Simulation summary

formula & case & functional & result \\
\hline
polar Pca2₁ HfO₂ containing La on 6.25% of cation sites together with compensating O-site vacancies on 1.56% of O sites & lattice-matched to the polar phase's (001) plane under +2% biaxial strain, own minimum-energy orientation, cation disorder from a single Hf₃₀La₂O₆₃ SQS & r2SCAN+rVV10 & La effective coordination number 6.5; mean La bond length 2.400 Å; Hf effective coordination number 6.5; mean Hf bond length 2.135 Å; O effective coordination number 3.3; mean O bond length 2.140 Å \\
tetragonal polymorph of Hf₀.₅Zr₀.₅O₂ (P42/nmc) with 6.25% of its cation sites taken by La and 3.12% by W & cell and ions relaxed to zero stress, single Zr₁₅Hf₁₄La₂WO₆₄ SQS cell & r2SCAN+rVV10 & La effective coordination number 7.8; mean La bond length 2.417 Å; Hf effective coordination number 6.6; mean Hf bond length 2.134 Å; Zr effective coordination number 6.7; mean Zr bond length 2.155 Å \\